Simulation summary

Q: What does r2SCAN give for an O atom (bonded to 3 In; to 4 In without the defect; 2.44 Å from the defect) at an O vacancy (charge +2; the missing O was bonded to 3 In; nearest metals In at 1.8 Å, In at 2.4 Å, In at 2.5 Å, In at 3.2 Å and In at 3.3 Å) in a-In–Ga–Zn–O with cation ratio In:Ga:Zn = 10:1:1 (remark: not checked against measurements; a learned potential made the glass; without the cell's charged background, about 0.2 eV higher per unit of positive charge; with the core hole its sign may differ)?
A: The initial-state O 1s binding-energy shift (relative to its element's mean in the defect-free film) is 0.17 eV and the initial-state O 1s binding-energy shift (relative to the same atom without the defect) is -0.12 eV.

Task: estimate the PBEsol ΔSCF on r²SCAN+rVV10 geometries result for a C atom (in C6H16NSi; bonded to H, N and 2 C; C-N 1.52 Å, C-C 1.53 Å) of reacted SiH3(NiPr2) (split into C6H16NSi (on Ga and O) and H (on Ga)) on beta-Ga2O3 (010) (clean surface) (adsorbed at an areal density of 0.73/nm²) (remark: its lab check passed, but had no case like this; the surface is metastable, as it has a lower form; other products may be lower).
Answer: core-level C 1s binding energy (from the vacuum level of the adsorbate-free surface, calibrated to one measured line) 291.74 eV

Q: What does rev-vdW-DF2 give for an ordered monolayer of the phosphonic acid C8H19O3P (R-PO(OH)2 → RPO3H* + ½ H2, R = octyl) on bare Cu(110) (3.72 molecules per nm², 1 per cell) (remark: this kind of calculation missed its lab check; such changes were mostly too negative; a thicker slab binds a little more weakly)?
A: The change in work function on coating is -0.67 eV.

Q: What does harmonic transition-state theory on r²SCAN+rVV10//rev-vdW-DF2 give for the reaction Ni(tmeda)(C2H5)Cl* → Ni(tmeda)Cl* + C2H5* on Ni(111) (tmeda: tetramethylethylenediamine) (remark: the same calculation in rev-vdW-DF2 missed its lab check on barriers; the barrier may be too low, as DFT didn't follow the whole path)?
A: The log10 of the forward rate constant in s⁻¹ (200 °C) is 12.2, the log10 of the forward rate constant in s⁻¹ (300 °C) is 12.2, the log10 of the forward rate constant in s⁻¹ (400 °C) is 12.3 and the log10 of the backward rate constant in s⁻¹ (300 °C, per site at unit coverages) is 4.7.

Task: estimate the r²SCAN ΔSCF on r²SCAN+rVV10 geometries result for a C atom (bonded to 2 C and Co, and to Ge of the surface) of intact adsorbed dicobalt hexacarbonyl tert-butylacetylene on bare Ge(100), with buckled dimers (p(2×2)) (coverage 0.78 per nm²) (remark: its lab check passed, but had no case like this; partly dissociated, with a bond stretched by over 18%).
Answer: core-level C 1s binding energy (from the vacuum level of the adsorbate-free surface, calibrated to one measured line) 288.65 eV

Q: What does LAK on r²SCAN geometries give for MgZnO2 (Pmc21) with 6.25% of the Mg sites occupied by Si (1.3×10²¹ cm⁻³) (neutral dopants arranged periodically in an ordered alloy, fixed undoped r2SCAN cell, without spin-orbit interaction) (remark: not checked against measurements)?
A: The shift of the valence band edge on doping (aligned at the host's cores) is -0.064 eV, the spectral weight kept by the valence band edge is 87 %, the share of the valence band edge on Si is 0.1 %, the shift of the conduction band edge on doping (aligned at the host's cores) is -0.177 eV, the spectral weight kept by the conduction band edge is 96 % and the share of the conduction band edge on Si is 1.3 %.

Q: What does r²SCAN+rVV10 give for the reaction Si-N + HBr → Si-Br + H-N of one molecule with one Si-N bond in amorphous SiOCN network in which 11% of the atoms are hydrogen (simulation cell Si40O40N18C10H14) (at one 1.69 Å bond picked for a low transition state, with the attacked Si bonded to 2 O and 2 N, and the leaving N to 1 H and 2 Si at angles of 117° and 135° to the bond, at the transition state) (remark: the glass is a bond-switching model; the highest of 2 saddles; the attacked bond doesn't fully break)?
A: The Bader charge of the attacked Si is 3.11 e, the Bader charge of the leaving N is -1.73 e, the Bader charge of the molecule's Br is -0.69 e and the Bader charge of the transferred H is 0.44 e.

Task: estimate the PBEsol + Kubo-Greenwood result for randomly placed P atoms on Al sites in CuAl2 (I4/mcm) (11.9 per 100 lattice sites, or 18% of the Al sites, atoms at rest, averaged over directions) (remark: many defects may have changed form on relaxing; not fully relaxed).
Answer: residual resistivity 61.1 μΩ cm and residual resistivity per defect concentration 5.1 μΩ cm per % of sites

Q: What does PBEsol on r²SCAN geometries give for rhenium at the ruthenium position in RuSi (ruthenium silicide) (Pm-3m, cubic) (remark: not checked against measurements)?
A: The solution energy (against bulk Re and bulk Ru) is 0.69 eV.

Q: What does DD-PBE0 on HSE06 geometries give for nitrogen at the oxygen position neighboring hafnium at the lanthanum position in A-La2O3 (charge +1, spin 1/2, on the O site with 6 La at a mean 2.73 Å, about C1 symmetry, nucleus: N with 1 Hf at 2.32 Å, 1 O at 2.63 Å and 5 La at 2.65 to 3.28 Å, part of the defect and with the most spin) (remark: this charge is never the stable one)?
A: The isotropic ¹⁴N hyperfine coupling a is 16.4 MHz, the axial ¹⁴N hyperfine coupling b (A∥ = a + 2b) is 35.6 MHz, the quadrupole coupling eQVzz/h of ¹⁴N is 5.66 MHz and the net spin on the atom (in its Voronoi cell) is 0.848 electrons.

Task: estimate the r²SCAN ΔSCF on HSE06 geometries result for an Al atom (bonded to 4 O at 1.73 to 1.79 Å; 2.3 Å from the defect's centre; 3.4 Å into the amorphous Al2O3 from the interface) at an O vacancy with added H (charge +3; 3.4 Å into the amorphous Al2O3 from the interface) in a stack of amorphous Al2O3 on amorphous InGaZnO4 (remark: atoms' shifts narrowly missed their lab check; one small model of the interface; includes a wider rearrangement of the stack; atoms move off their sites; the passivant doesn't stay bonded at the defect; the frozen core made Al's shifts 12% off in test molecules).
Answer: core-level Al 2p binding-energy shift (relative to the same atom without the defect) 0.75 eV

Q: What does PBE0-D3(BJ)/SMD//B3LYP-D4 give for the aqueous cleavage of the Ga-O bond of Ga(OH)2(H2O)-OSn(OH)3 (a cluster model of an oxide of In, Ga, Zn or Sn, such as IGZO or ITO) by H2O2 (keeping its O-O bond) (3 further explicit waters, etchant at 1 mol/L, a path on which the metal first binds the new group) (remark: this method missed its lab check; the change with temperature is unreliable; the metal has fewer neighbors than in many solids, so may react far more easily than its film; the metal may hold too few waters; ωB97M-V's barriers on metals are below measured ones; forms with a further bridge, which can be much lower, were left out)?
A: The log10 of the Eyring rate per bond in s⁻¹ (80 °C, 1 mol/L of etchant) is 6.4.

Q: What does HISS give for Ru on In's site in bixbyite In2O3 (Ia-3) (on the In site with 6 O neighbours at a mean 2.18 Å, net spin 3 μB at charge +2 and 2 μB at charge +1) (remark: such barriers missed their lab check, and real ones can be far lower)?
A: The Marcus capture barrier (electron capture at charge +2) is 0.43 eV.

Q: What does r²SCAN + transition-state theory give for hydrogen interstitial (H_i) in a-InGaZnO4 quenched at a rate of 270 K/ps (168-atom supercell, sample 7) (remark: a learned potential made the glass; the activation energy is too high, to judge by measurements)?
A: The activation energy of the defect's diffusivity (charge +1, 100 to 400 °C) is 1.08 eV and the log10 of the diffusivity's Arrhenius prefactor in cm²/s (charge +1, 100 to 400 °C) is -1.6.

Task: estimate the r²SCAN+rVV10 result for SrTiO3(001) (tetragonal, SrO-terminated), bare before adsorption of 9.9 HCl per nm² (1.21 nm² surface cell) (remark: a rebuilt layer, which a real surface needn't reach; from a provisional projection).
Answer: mean Cl-Sr ICOHP (added Cl bonded to 3 Sr, with at least one of those over 0.6 Å above it) -0.85 eV and mean Cl-Sr bond order ICOBI (added Cl bonded to 3 Sr, with at least one of those over 0.6 Å above it) 0.12

Q: What does RPBE give for a near-interfacial As-centered dangling bond (back-bond atoms: 2 Ga) in Al2O3-covered, As-terminated GaAs(001) (0.7 Å into the GaAs from interface 1, the upper As-terminated (001) face of GaAs against Al2O3, total charge 0, reaction: As-H + H′2 → As-H′ + HH′) (remark: one path at one site in one model; an end point may not be fully relaxed; the path dips below its end; not checked against measurements)?
A: The energy of the final state relative to the neutral passivated site alone and H2 in the gas is 0.76 eV.

Task: estimate the r2SCAN result for an O vacancy near the o-Hf0.5Zr0.5O2(100)/a-Al2O3 interface (1.3 Å into the amorphous Al2O3 from interface 1, total charge 0, reaction: the O vacancy + H2 → 2 H on its cations) (remark: one path at one site in one model; the H2 is bound to the site; the reactants have a lower arrangement; only H's modes are counted, with one too many at the saddle; not checked against measurements).
Answer: zero-point correction to the forward barrier (with hydrogen) -0.062 eV, zero-point correction to the forward barrier (with deuterium) -0.044 eV, zero-point correction to the reverse barrier (with hydrogen) 0.004 eV, zero-point correction to the reverse barrier (with deuterium) 0.003 eV, zero-point correction to the reaction energy (with hydrogen) -0.065 eV and zero-point correction to the reaction energy (with deuterium) -0.046 eV

Task: estimate the ωB97M-V/C-PCM//B3LYP-D4 result for the aqueous cleavage of the Sn-O bond of Sn(CH3)(OH)2-OSn(OH)2CH3 (a cluster model of a tin-oxo resist) by HF with H3O⁺ (pathway with the new ligand coordinating to the metal first, 3 additional explicit waters, preformed etchant complex at 1 mol/L) (remark: this method missed its lab check; includes the metal's uptake of water; the metal may hold too few waters; forms with a further bridge, which can be much lower, were left out).
Answer: Gibbs energy of the reactant complex relative to the separated reactants (25 °C) -77.2 kJ/mol, Gibbs energy of the intermediate relative to the separated reactants (with the bond whole and a new group other than water on the metal, 25 °C) -117.5 kJ/mol, Gibbs energy of the second transition state relative to the separated reactants (Sn-O breaks and H transfer, 25 °C) -80.9 kJ/mol and Gibbs energy of the product complex relative to the separated reactants (25 °C) -98.7 kJ/mol

Task: estimate the one-shot HSE06 on r²SCAN+rVV10 orbitals and geometries result for a freestanding (100)-oriented Hf0.5Zr0.5O2 thin film 6 cation layers thick, cut from the ferroelectric orthorhombic Pca2_1 phase (polar axis c, alternate Hf and Zr planes, termination 1 × (3 O → 2 N) on each side per 26 Å² cell) (remark: not checked against measurements; the k-mesh can miss a band edge).
Answer: electron affinity (polarization's positive face) 3.22 eV

Task: estimate the r2SCAN result for the W impurity in a Σ5(001) twist boundary of FCC Rh (replacing Rh, 2.77 solute atoms per nm²) (remark: the solute changed the boundary's structure).
Answer: shortest W-Rh distance 2.62 Å, Bader charge of the W solute 1.20 e and expansion normal to the boundary, relative to the clean one 0.02 Å

Task: estimate the PBEsol on r²SCAN geometries result for Si substituted at the Ta position in non-crystalline Ta39Al14N47 (avg. over sites) (remark: not checked against measurements; a learned potential made the glass; some hops don't start from their lowest state; sites were chosen for an easy hop of the host's atom).
Answer: barrier to hop into a neighbouring Ta vacancy 0.64 eV

Q: What does HSE06 ΔSCF give for a Si atom (bonded to 3 O at 1.62 to 1.63 Å and 1 Si at 2.55 Å; 1.3 Å from the defect's centre; 5.3 Å into the amorphous SiO2 from the other interface) at an O vacancy (charge 0; 5.5 Å into the amorphous SiO2 from the interface) in a stack of film of SiO2 on (110) Si0.75Ge0.25 fully strained to Si (remark: atoms' shifts narrowly missed their lab check; one small model of the interface; the frozen core made Si's shifts 12% too large in test molecules)?
A: The core-level Si 2p binding-energy shift (relative to the same atom without the defect) is -0.56 eV.

Task: estimate the r²SCAN ΔSCF on HSE06 geometries result for an added S atom (bonded to 1 O at 1.64 Å, 1 In at 2.69 Å and 2 Hf at 2.71 to 2.74 Å; 2.6 Å into the amorphous HfO2 from the interface) at an O vacancy with added S (charge +2; 2.6 Å into the amorphous HfO2 from the interface) in a stack of amorphous HfO2 on amorphous In2O3 (remark: atoms' shifts narrowly missed their lab check; one small model of the interface; includes a wider rearrangement of the stack).
Answer: core-level S 2p3/2 binding energy (from the valence band maximum of amorphous In2O3, calibrated to one measured line) 161.58 eV

Q: What does HSE06 give for the hydrogen interstitial neighboring chlorine at the carbon position in 4H-SiC (k-type C site, M = 1 μB (q = +1), M = 0 μB (q = 0), metastable structure at q = 0) (remark: depends on the cell's size; such values missed their lab check)?
A: The relaxation energy (charge +1, from the geometry of charge 0) is 0.48 eV, the Huang Rhys factor (charge +1, from the geometry of charge 0) is 8.5, the effective phonon energy (charge +1, along the +1/0 configuration coordinate) is 50 meV, the relaxation energy (charge 0, from the geometry of charge +1) is 0.32 eV, the Huang Rhys factor (charge 0, from the geometry of charge +1) is 5.3 and the effective phonon energy (charge 0, along the +1/0 configuration coordinate) is 50 meV.